We ran DFT (r2SCAN) on SmAuIn (P-62m) (remark: 4f moments left out) and found that its net magnetic moment is 0.00 μB/atom.
We ran DFT (r2SCAN) on BaBi2O4 (No. 12) and found that its net magnetic moment is 0.00 μB/atom.
When Sc16MgAl47 (I4/mmm) is calculated with DFT (r2SCAN), the net magnetic moment is 0.00 μB/atom.
When Yb4Bi3 (No. 220) is calculated with r²SCAN+rVV10 (remark: the magnetic order is undecided), the net magnetic moment is 0.12 μB/atom.
When ScNbNi2Sn2 (No. 160) is calculated with DFT (r2SCAN), the net magnetic moment is 0.00 μB/atom.
When brannerite-type ZnV2O6 (No. 12) is calculated with r²SCAN+rVV10, the net magnetic moment is 0.00 μB/atom.
When Fe6BP (C2) is calculated with DFT (r2SCAN), the net magnetic moment is 1.81 μB/atom.
When Y11Rh4In9 (No. 65) is calculated with DFT (r2SCAN), the net magnetic moment is 0.00 μB/atom.